Calculated properties

Calculations on SrTeSe3 (Pnma) with r2SCAN+rVV10 yield a first-order pressure coefficient of the electronic gap of -1.5 meV/GPa, a calculated slope of E_g versus the natural logarithm of volume of 0.07 eV, a calculated slope of the minimum direct gap vs. ln(V/V_0) of 0.82 eV and a hydrostatic bulk modulus of 50.3 GPa.
With r2SCAN, we obtain for BeCN₂ (I4̄2d, No. 122) a first-order pressure coefficient of the electronic gap of -24.6 meV/GPa, a calculated slope of E_g versus the natural logarithm of volume of 2.19 eV, a calculated slope of the minimum direct gap vs. ln(V/V_0) of 1.60 eV and a hydrostatic bulk modulus of 89.1 GPa.
Calculations on C₁₂H₁₅BN₂ (P2₁/m, No. 11) with r2SCAN+rVV10 yield a first-order pressure coefficient of the electronic gap of -187 meV/GPa, a calculated slope of E_g versus the natural logarithm of volume of 1.97 eV, a calculated slope of the minimum direct gap vs. ln(V/V_0) of 1.54 eV and a hydrostatic bulk modulus of 10.5 GPa.
With r2SCAN+U, we obtain for FeInGaF₆ (C2, No. 5) a first-order pressure coefficient of the electronic gap of 46.4 meV/GPa, a calculated slope of E_g versus the natural logarithm of volume of -1.63 eV, a calculated slope of the minimum direct gap vs. ln(V/V_0) of -1.23 eV, a logarithmic volume derivative of the magnetic moment of 0.00 and a hydrostatic bulk modulus of 35.0 GPa.
Calculations on CuMgScSe₃ (Cmcm, No. 63) with r2SCAN yield a first-order pressure coefficient of the electronic gap of -6.7 meV/GPa, a calculated slope of E_g versus the natural logarithm of volume of 0.40 eV, a calculated slope of the minimum direct gap vs. ln(V/V_0) of 0.00 eV and a hydrostatic bulk modulus of 60.2 GPa.
Calculations on AuCrSe₄ (P2/m, No. 10) with r2SCAN yield a first-order pressure coefficient of the electronic gap of -58.1 meV/GPa, a calculated slope of E_g versus the natural logarithm of volume of 2.36 eV, a calculated slope of the minimum direct gap vs. ln(V/V_0) of 0.63 eV, a logarithmic volume derivative of the magnetic moment of 0.31 and a hydrostatic bulk modulus of 40.6 GPa.
Calculations on C9H9CuNO2S (P-1) with r2SCAN+rVV10 yield a first-order pressure coefficient of the electronic gap of -45.0 meV/GPa, a calculated slope of E_g versus the natural logarithm of volume of 0.61 eV, a calculated slope of the minimum direct gap vs. ln(V/V_0) of 0.40 eV and a hydrostatic bulk modulus of 13.5 GPa.
With r2SCAN, we obtain for CuV₂O₆ (C2/c, No. 15) a first-order pressure coefficient of the electronic gap of -4.9 meV/GPa, a calculated slope of E_g versus the natural logarithm of volume of 0.31 eV, a calculated slope of the minimum direct gap vs. ln(V/V_0) of 0.31 eV, a logarithmic volume derivative of the magnetic moment of 0.02 and a hydrostatic bulk modulus of 63.3 GPa.
Calculations on CsFe2F6 (Pnma) with r2SCAN+U yield a first-order pressure coefficient of the electronic gap of -8.1 meV/GPa, a calculated slope of E_g versus the natural logarithm of volume of 0.32 eV, a calculated slope of the minimum direct gap vs. ln(V/V_0) of 0.32 eV, a logarithmic volume derivative of the magnetic moment of 0.01 and a hydrostatic bulk modulus of 39.3 GPa.
Calculations on C₁₇H₁₄CuN₃S (P1̄, No. 2) with r2SCAN+rVV10 yield a first-order pressure coefficient of the electronic gap of -49.4 meV/GPa, a calculated slope of E_g versus the natural logarithm of volume of 0.64 eV, a calculated slope of the minimum direct gap vs. ln(V/V_0) of 0.64 eV and a hydrostatic bulk modulus of 13.0 GPa.
Calculations on C₉H₁₀Cl₂CuN₂ (P1̄, No. 2) with r2SCAN+rVV10 yield a first-order pressure coefficient of the electronic gap of -26.8 meV/GPa, a calculated slope of E_g versus the natural logarithm of volume of 0.35 eV, a calculated slope of the minimum direct gap vs. ln(V/V_0) of 0.25 eV and a hydrostatic bulk modulus of 12.9 GPa.
Calculations on Rb₂Be(SO₄)₂·2H₂O (P2₁/c, No. 14) with r2SCAN yield a first-order pressure coefficient of the electronic gap of 137 meV/GPa, a calculated slope of E_g versus the natural logarithm of volume of -3.82 eV, a calculated slope of the minimum direct gap vs. ln(V/V_0) of -3.83 eV and a hydrostatic bulk modulus of 27.9 GPa.
With r2SCAN, we obtain for Na₂Mg(SeO₄)₂·2H₂O (P1̄, No. 2) a first-order pressure coefficient of the electronic gap of 48.4 meV/GPa, a calculated slope of E_g versus the natural logarithm of volume of -2.15 eV, a calculated slope of the minimum direct gap vs. ln(V/V_0) of -2.21 eV and a hydrostatic bulk modulus of 44.5 GPa.
With r2SCAN, we obtain for AgVTeO₅ (P2₁/c, No. 14) a first-order pressure coefficient of the electronic gap of -39.4 meV/GPa, a calculated slope of E_g versus the natural logarithm of volume of 1.64 eV, a calculated slope of the minimum direct gap vs. ln(V/V_0) of 1.31 eV and a hydrostatic bulk modulus of 41.7 GPa.
Calculations on BiZnIn₂O₆ (R3, No. 146) with r2SCAN yield a first-order pressure coefficient of the electronic gap of -2.0 meV/GPa, a calculated slope of E_g versus the natural logarithm of volume of 0.30 eV, a calculated slope of the minimum direct gap vs. ln(V/V_0) of -0.34 eV, a logarithmic volume derivative of the magnetic moment of 0.25 and a hydrostatic bulk modulus of 151 GPa.
With r2SCAN+rVV10, we obtain for Nb₂SiS₁₀ (P2₁2₁2, No. 18) a first-order pressure coefficient of the electronic gap of -49.3 meV/GPa, a calculated slope of E_g versus the natural logarithm of volume of 0.66 eV, a calculated slope of the minimum direct gap vs. ln(V/V_0) of 0.52 eV, a logarithmic volume derivative of the magnetic moment of 0.31 and a hydrostatic bulk modulus of 13.3 GPa.
With r2SCAN+rVV10, we obtain for α-K₂ZnBr₄ a first-order pressure coefficient of the electronic gap of -12.5 meV/GPa, a calculated slope of E_g versus the natural logarithm of volume of 0.18 eV, a calculated slope of the minimum direct gap vs. ln(V/V_0) of 0.18 eV and a hydrostatic bulk modulus of 14.5 GPa.
With r2SCAN, we obtain for K₄ZnO₃ (P1̄, No. 2) a first-order pressure coefficient of the electronic gap of 116 meV/GPa, a calculated slope of E_g versus the natural logarithm of volume of -3.38 eV, a calculated slope of the minimum direct gap vs. ln(V/V_0) of -3.38 eV and a hydrostatic bulk modulus of 29.1 GPa.
With r2SCAN+rVV10, we obtain for BaAs (Immm, No. 71) a first-order pressure coefficient of the electronic gap of -2.1 meV/GPa, a calculated slope of E_g versus the natural logarithm of volume of 0.07 eV, a calculated slope of the minimum direct gap vs. ln(V/V_0) of 1.56 eV and a hydrostatic bulk modulus of 34.2 GPa.
Calculations on SrHfV₂O₈ (C2/m, No. 12) with r2SCAN yield a first-order pressure coefficient of the electronic gap of 18.4 meV/GPa, a calculated slope of E_g versus the natural logarithm of volume of -0.89 eV, a calculated slope of the minimum direct gap vs. ln(V/V_0) of -1.32 eV and a hydrostatic bulk modulus of 48.5 GPa.
Calculations on Ba(BF₄)(PF₆) (P6̄2m, No. 189) with r2SCAN yield a first-order pressure coefficient of the electronic gap of 94.5 meV/GPa, a calculated slope of E_g versus the natural logarithm of volume of -3.67 eV, a calculated slope of the minimum direct gap vs. ln(V/V_0) of -3.67 eV and a hydrostatic bulk modulus of 38.8 GPa.
With r2SCAN+U, we obtain for Sr2TiMoO6 (C2/m) a first-order pressure coefficient of the electronic gap of -9.3 meV/GPa, a calculated slope of E_g versus the natural logarithm of volume of 1.69 eV, a calculated slope of the minimum direct gap vs. ln(V/V_0) of -0.61 eV, a logarithmic volume derivative of the magnetic moment of 0.30 and a hydrostatic bulk modulus of 181 GPa.
Calculations on CaMg₂(PO₄)₂ (P3̄, No. 147) with r2SCAN yield a first-order pressure coefficient of the electronic gap of 49.2 meV/GPa, a calculated slope of E_g versus the natural logarithm of volume of -4.44 eV, a calculated slope of the minimum direct gap vs. ln(V/V_0) of -4.44 eV and a hydrostatic bulk modulus of 90.3 GPa.
Calculations on BaGeV₂O₈ (P3̄, No. 147) with r2SCAN yield a first-order pressure coefficient of the electronic gap of 3.7 meV/GPa, a calculated slope of E_g versus the natural logarithm of volume of -0.14 eV and a hydrostatic bulk modulus of 37.7 GPa.
Calculations on HgCd₂Te₃ (Cmc2₁, No. 36) with r2SCAN+rVV10 yield a first-order pressure coefficient of the electronic gap of 69.8 meV/GPa, a calculated slope of E_g versus the natural logarithm of volume of -2.97 eV, a calculated slope of the minimum direct gap vs. ln(V/V_0) of -2.97 eV and a hydrostatic bulk modulus of 42.6 GPa.
Calculations on tetragonal Ruddlesden-Popper Sr₃Hf₂O₇ with r2SCAN yield a first-order pressure coefficient of the electronic gap of 10.1 meV/GPa, a calculated slope of E_g versus the natural logarithm of volume of -1.48 eV, a calculated slope of the minimum direct gap vs. ln(V/V_0) of -0.03 eV and a hydrostatic bulk modulus of 146 GPa.
With r2SCAN+U, we obtain for Ca₉Y₃Co₄O₂₄ (P1, No. 1) a first-order pressure coefficient of the electronic gap of -20.7 meV/GPa, a calculated slope of E_g versus the natural logarithm of volume of 2.31 eV, a logarithmic volume derivative of the magnetic moment of 0.94 and a hydrostatic bulk modulus of 112 GPa.
Calculations on GeV4Te4S4 (F-43m) with r2SCAN yield a first-order pressure coefficient of the electronic gap of -9.6 meV/GPa, a calculated slope of E_g versus the natural logarithm of volume of 0.39 eV, a calculated slope of the minimum direct gap vs. ln(V/V_0) of -0.63 eV, a logarithmic volume derivative of the magnetic moment of 1.24 and a hydrostatic bulk modulus of 40.2 GPa.
Calculations on AgPtF₆ (C2/m, No. 12) with r2SCAN yield a first-order pressure coefficient of the electronic gap of 69.9 meV/GPa, a calculated slope of E_g versus the natural logarithm of volume of -1.91 eV, a calculated slope of the minimum direct gap vs. ln(V/V_0) of -2.39 eV, a logarithmic volume derivative of the magnetic moment of 0.07 and a hydrostatic bulk modulus of 27.3 GPa.
With r2SCAN, we obtain for AgNb₃O₈ (Ibam, No. 72) a first-order pressure coefficient of the electronic gap of -8.0 meV/GPa, a calculated slope of E_g versus the natural logarithm of volume of 1.50 eV, a calculated slope of the minimum direct gap vs. ln(V/V_0) of 1.73 eV and a hydrostatic bulk modulus of 189 GPa.
With r2SCAN, we obtain for SrMg₂MnSe₄ (Cmcm, No. 63) a first-order pressure coefficient of the electronic gap of -38.7 meV/GPa, a calculated slope of E_g versus the natural logarithm of volume of 1.95 eV, a logarithmic volume derivative of the magnetic moment of 0.10 and a hydrostatic bulk modulus of 50.2 GPa.
With r2SCAN+rVV10, we obtain for Cs₂NbSCl₅ (I4mm, No. 107) a first-order pressure coefficient of the electronic gap of -60.8 meV/GPa, a calculated slope of E_g versus the natural logarithm of volume of 0.97 eV, a calculated slope of the minimum direct gap vs. ln(V/V_0) of 0.93 eV and a hydrostatic bulk modulus of 16.0 GPa.